harmonic transition-state theory on r2SCAN+rVV10//rev-vdW-DF2 predicts that the conversion of adsorbed TiF4 and adsorbed SiH3 into adsorbed TiF3 and adsorbed SiH3F on Si/Ti-terminated Ti5Si3(0001) (remark: the same calculation in rev-vdW-DF2 missed its lab check on barriers; run without spin, with rev-vdW-DF2's change with spin added; the program warned about an electronic state; only an estimate, as no saddle converged) has a log10 of the forward rate constant in site⁻¹ s⁻¹ at 200 °C and unit coverages of 4.0, a log10 of the forward rate constant in site⁻¹ s⁻¹ at 300 °C and unit coverages of 5.6, a log10 of the forward rate constant in site⁻¹ s⁻¹ at 400 °C and unit coverages of 6.7 and a log10 of the reverse reaction rate per site in s⁻¹ at unit coverages and 300 °C of 3.9. hybrid DFT (HSE06) predicts that Si on La's site next to Zr on La's site in hexagonal La2O3 [P-3m1] (charge +1, spin 1/2, about Cs symmetry, nucleus: La with 7 O at 2.40 to 2.66 Å, 4.01 Å from the atom with the most spin, mean of 2 alike) (remark: this charge is never the stable one) has a Voronoi spin population of the atom of 0.004 electrons, a d-projected spin magnetization within the atom's PAW sphere of 0.002 electrons and a Nf↑ − Nf↓ in the atom's PAW sphere of 0.001 electrons. DD-r2SCAN predicts that a tantalum–hydrogen defect pair (Ta_Hf–H_i) in polar orthorhombic hafnium oxide [Pca2_1, no. 29] (most stable geometry for each charge state) (remark: the pair may not be bound; not checked against measurements) has an algebraically smallest eigenvalue of Pij, the elastic dipole tensor, in the +2 charge state with EF at the valence-band edge (positive if the crystal expands) of -9.1 eV, an elastic dipole tensor, middle principal component, q = +2, EF at VBM, positive if the defect expands the lattice of -1.8 eV and an elastic dipole tensor, max. principal value (q = +2, EF at VBM, > 0 for expansion) of 3.1 eV. hybrid DFT (HSE06) predicts that a magnesium–phosphorus defect pair (Mg_Si–P_Si) in beta-silicon nitride (charge 0, spin 1/2, about C1 symmetry, nucleus: N with 3 Si at 1.74 to 1.77 Å, 2.81 Å from the atom with the most spin) has a ¹⁴N A-tensor eigenvalue of smallest magnitude of 1.39 MHz, an intermediate-magnitude principal value of the ¹⁴N hyperfine tensor of 1.40 MHz, a ¹⁴N HFC tensor principal value of greatest magnitude of 19.2 MHz and a core-polarization contribution to the ¹⁴N isotropic hyperfine coupling constant of -5.76 MHz. LC-ωPBE + transition-state theory with a kT/h prefactor gives a Ge dangling bond with mixed back-bonding (two Si, one Ge) near SiO2-covered relaxed Si0.75Ge0.25(001) (1.4 Å into the Si0.75Ge0.25 from interface 1, total charge 0, reaction: Ge• + H2O → Ge-OH + H) (remark: one path at one site in one model; the bonds that change differ from those named; the released atom ends up bonded, not free; more than one step, with one saddle converged; the products have a lower arrangement; not checked against measurements) a common logarithm of the zero-point-corrected back-reaction rate in s⁻¹ at 125 °C of -1.4 and a common logarithm of the zero-point-corrected back-reaction rate in s⁻¹ at 400 °C of 4.7. r2SCAN ΔSCF on HSE06 geometries predicts that a Si atom (bonded to 1 Cl at 2.06 Å and 3 Si at 2.34 to 2.39 Å; bonded to the added Cl; 1.4 Å into the Si from the interface) at a Si dangling bond (backed by three Si) with added Cl (charge 0; 0.4 Å into the Si from the interface) in a stack of nitrided SiO2 on Si(001) (remark: atoms' shifts narrowly missed their lab check; one small model of the interface; the frozen core made Si's shifts 12% too large in test molecules) has a Si 2p chemical shift relative to the same atom in the absence of the defect of 0.73 eV. r2SCAN+rVV10 predicts that BaTiO3 in the perovskite structure with 2 Bi and 2 Sc substituting for Ba and Ti, respectively, per 8 f.u. (Cm (No. 8), one SQS, σij = 0) (remark: not checked against measurements) has an average Sc bond length of 2.090 angstrom, a shortest Sc bond length of 2.019 angstrom, an ECoN(Sc) of 5.9, a maximum atomic displacement of Sc relative to its ideal position of 0.15 angstrom and a maximum atomic displacement of O relative to its ideal position of 0.15 angstrom. r2SCAN with half a core hole gives an O atom (neighbours Ga at 1.81 Å (which has 4 O), Zn at 1.99 Å (4 O), Zn at 2.00 Å (4 O), Zn at 2.20 Å (5 O)) in amorphous Ga-Zn-O with Ga:Zn = 1:5 (no defects, quench #1, broadening = 1 eV, energy calibrated to expt. ZnO peak) (remark: not checked against measurements; a learned potential made the glass) an O K-edge XAS peak cross-section (1st of 2 peaks) of 1.22 Mb and a X-ray absorption cross-section σ at the 2nd of 2 O K-edge peaks of 0.43 Mb. DFT (r2SCAN) predicts that silver in place of an tantalum atom in amorphous Ta4N (site-averaged) (remark: not checked against measurements; a learned potential made the glass; only 2 sites gave a value; sites were chosen for an easy hop of the host's atom) has an energy gained on bringing a Ta vacancy from far away to a neighbouring site of 0.09 eV. DD-PBE0 gives fluorine substituting for oxygen in amorphous gallium zinc oxide with Ga:Zn = 2:1 (O site originally coordinated by two Ga at 1.82 and 1.84 Å and one Zn at 1.95 Å) (remark: a learned potential made the glass; not checked against measurements; one site in one model; a lower form exists; includes a lasting rearrangement of the glass) a Fermi level, counted upwards from the conduction band minimum, at which the ion takes two electrons and parts into a neutral O vacancy and a distant ion (charge +1) of -0.78 eV. DFT-PBEsol predicts that the band of the O-H stretch of weakly hydrogen-bonded OH bonded to Si (the lower in wavenumber of 2 such; 2 modes per cell) at the reacting site before the step O-H* + HfCp(NMe2)3 → O-Hf(C5H5)(NMe2)2* + HNMe2 on OH-terminated α-cristobalite SiO2(101) with 4.9 single Si-OH groups per nm² (cell area 1.6 nm²) (remark: not checked against measurements) has an IR band intensity per simulation cell (electric field along the surface normal) of 29 km/mol. r2SCAN on r2SCAN+rVV10 geometries gives Cr substituting for Hf at the 180° domain wall on (010) in ferroelectric orthorhombic (Pca2_1) Hf0.5Zr0.5O2 (X2^- mode changes sign across the DW, polar layers unshifted (locally Pbca), [001] layered cation ordering, q = -1, site (0, 0, 0) in the nonpolar reference cell, 1 defect/53 Å² of DW) (remark: not checked against measurements; uncorrected for its images' field, which can attract the wall) a binding energy of the defect to the domain wall, positive for attraction of 0.013 eV and a magnitude of ΔE between the domains on either side of the wall of 0.000 eV. DFT (r2SCAN) gives an O atom (bonded to 1 In and 2 Ga; 3.32 Å from the defect) at an O vacancy holding two H (charge 0; as two H on metals; the missing O was bonded to 1 In and 2 Ga; nearest metals Ga at 1.8 Å, In at 2.2 Å, Ga at 2.4 Å, Ga at 3.4 Å and Ga at 3.8 Å) in amorphous mixed oxide of indium, gallium and zinc in the atomic proportions 2:3:1 (remark: such values missed their lab check; a learned potential made the glass) a ¹⁷O quadrupolar coupling constant C_Q of 2.85 MHz and a quadrupolar asymmetry parameter ηQ of 0.63. DFT (r2SCAN) predicts that AgGaP2Se6 monolayer, CuInP2S6 structure type (energy-minimized from a polar starting model) (remark: the same calculation in r2SCAN+rVV10 missed its lab check; it has no polar well) has an out-of-plane displacement of the mobile cation from the layer midplane, positive upward of 0.002 angstrom. B3LYP-D4/C-PCM predicts that the first transition state in the aqueous acid hydrolysis of the Si-Ge bond of SiH(OH)2-GeH3 (a cluster model of SiGe) with H3O⁺ (3 further explicit waters, etchant at 1 mol/L, direct path with no adduct; at this point: Si-O forms, Si-Ge breaks and H transfer) has a length of the Si–Ge bond to the leaving group of 3.147 angstrom, an unsigned wavenumber of the imaginary mode of 99 cm⁻¹, an incipient Si–O bond length of 1.700 angstrom and a forming bond–leaving group bond angle of 180 deg. PBE0-D3(BJ)//ωB97X-D3(BJ) gives the protolytic elimination of CH4 from SiHCl2CH3 + HCl to form SiHCl3 in the gas phase (remark: the same calculation in ωB97M-V missed its lab check on activation energies) an activation enthalpy ΔH‡ at 298 K for the singlet pathway from isolated reactants of 165.2 kJ/mol. rev-vdW-DF2 predicts that an adatom of oxygen on the RhAl(110) surface terminated by a mixed aluminum–rhodium layer (1.3 oxygen atoms per square nanometre, energetically most favourable site) (remark: this method missed its lab check on pure metals) has a ΔE_O = E(O*) − E(*) − [E(H2O, gas) − E(H2, gas)] of -0.63 eV. DFT (r2SCAN) gives amorphous Ti38B25N37 with one added Be atom (inserted into the largest voids, then relaxed, average over sites) (remark: a learned potential made the glass) a Be magmom at the transition state of the easiest hop of 0 Bohr magnetons and a closest-atom distance from Be at the transition state of the lowest-barrier diffusion hop of 1.67 angstrom. rev-vdW-DF2 predicts that the band of the symmetric C-H stretch of CH2 bonded to C and Ir (one mode per cell) at the reacting site after the step Pt(MeCp)Me3 → C9H15Pt* + H* (Pt(MeCp)Me3 dissociates at a C-H bond of the ring's methyl) on Ir(111) with a (2×2) O adlayer at quarter-monolayer coverage in fcc hollows (cell area 1.0 nm²) (remark: the product may have lower forms) has a mean bond length ⟨r⟩ of the stretching bonds of 1.100 angstrom. binary-encounter-Bethe (BEB) theory on G0W0 levels//ωB97X-D3(BJ) predicts that gaseous S(NEt2)2 (name: bis(diethylamido)sulfur) (remark: not checked against measurements) has an electron energy at which the ionization cross section peaks of 72 eV. r2SCAN-D4//ωB97X-D3(BJ) gives the gas-phase dissociative electron attachment e⁻ + LaH(OEt)2 → La(OEt)2 + H⁻ (remark: not checked against measurements) a 0 K thermochemical threshold energy of 1.99 eV. ωB97M(2) with measured sublimation enthalpies predicts that the reaction NiCl2(g) + SiH(CH3)3(g) → Ni(s) + SiCl(CH3)3(g) + HCl(g) (remark: the same calculation in ωB97M-V missed its lab check) has a heat of reaction at 298 K (ΔH) of -2.08 eV. DFT-PBEsol gives (Ti, C)-codoped Al0.75Sc0.25N in the layered hexagonal structure (buckling fixed at zero, 8.33% cation and 8.33% anion substitution, respectively) (cell and ions relaxed to zero stress, single Al32Sc12Ti4C4N44 SQS cell) (remark: not checked against measurements) an energy difference from the wurtzite phase, E − E_wurtzite of 51.6 meV per formula unit. DFT (r2SCAN) predicts that a nitrogen–vacancy defect pair (N_O–V_O) in α-alumina [R-3c, no. 167] (total spin moment of 0 μB in the +3 charge state and 1 μB in the +2 charge state, with a metastable structure in the +2 charge state) (remark: it has rearranged away from the named sites; one vibration describes it poorly; from an extrapolated curve; such values missed their lab check) has a Huang–Rhys factor S for relaxation in charge state +3 from the geometry of charge state +2 of 43.